According to HSE06 hybrid DFT, Mn4Rh4BiSb3 in P-43m, cubic has a calculated band gap of 0.00 eV.

According to DFT (PBEsol), CaCu2GaGe in I4mm has a resistivity at 300 K of 19.0 μΩ cm.

According to r2SCAN meta-GGA, half-Heusler MgNiSb in F-43m has a volume of 18.3 Å³ per atom.

According to MACE-MPA-0 (machine-learned potential), ZrLiAg in P4/nmm, tetragonal has a volume of 18.8 Å³ per atom.

According to r2SCAN meta-GGA, ScHf2Cu3 in P4/mmm, tetragonal has a density of states within about 0.2 eV of the Fermi level of 1.149 states/eV per atom, a Drude plasma energy (mean over directions) of 4.137 eV, a Drude plasma energy (in the basal plane) of 4.309 eV, a Drude plasma energy (along c) of 3.768 eV, a resistivity times mean free path, ρλ (mean over directions) of 9.249 10⁻¹⁶ Ω m² and a resistivity times mean free path, ρλ (in the basal plane) of 8.387 10⁻¹⁶ Ω m².

According to r2SCAN meta-GGA, Ti2Rh in I4/mmm (-2.4% biaxial strain in the (001) plane) has a lowest optical phonon at the zone centre (negative if imaginary) of 181.1 cm⁻¹.

At the DFT (PBEsol) level, Nb3CrMo4 in P4/mmm, tetragonal shows a density of states within about 0.2 eV of the Fermi level of 0.568 states/eV per atom, a shear modulus (Hill average) of 86.64 GPa, a Young's modulus (Hill average) of 231.9 GPa, an elastic constant C11 of 411.7 GPa, an elastic constant C12 of 150.9 GPa and an elastic constant C13 of 156.0 GPa.

According to DFT (PBEsol), LaAuAl in C2/m, monoclinic has a bulk modulus of 56 GPa.

At the SG4 level, TaCu3 in P4/mmm, tetragonal shows a density of states within about 0.2 eV of the Fermi level of 0.654 states/eV per atom and a mean Fermi velocity of 4.801 10⁵ m/s.

According to PET-OMAD-S (machine-learned potential), ScAgHfS4 in Imma, orthorhombic (remark: without LO-TO splitting) has a highest zone-center phonon frequency of 360 cm⁻¹.

At the DFT (PBEsol) level, RuPt in P4/mmm, tetragonal (remark: without LO-TO splitting) shows a highest zone-center phonon frequency of 212 cm⁻¹.

According to B3LYP+SOC, K3YNb2O8 in P-3m1, trigonal has a calculated smallest direct gap of 6.293 eV.